Formula & Theory & Remark & Result \\
\hline
silyl-transfer reaction Hf(CH₃O)₄ + SiH₄ → Hf(CH₃O)₃(SiH₃) + CH₃OH in the gas phase & ωB97M-V//ωB97X-D3(BJ) & not checked against measurements & heat of reaction ΔH at 298 K 159.8 kJ mol⁻¹; Gibbs free energy of reaction at 100 °C and 1 bar 146.4 kJ mol⁻¹; Gibbs free energy of reaction at 200 °C and 1 bar 141.8 kJ mol⁻¹; Gibbs free energy of reaction at 300 °C and 1 bar 137.0 kJ mol⁻¹; Gibbs free energy of reaction at 400 °C and 1 bar 132.0 kJ mol⁻¹ \\
the gas-phase ligand exchange IrCl(CO)3 + Al(CH3)3 → Ir(CH3)(CO)3 + Al(CH3)2Cl & CCSD(T)//ωB97X-D3(BJ) & not checked against measurements & heat of reaction ΔH at 298 K -57.1 kJ mol⁻¹ \\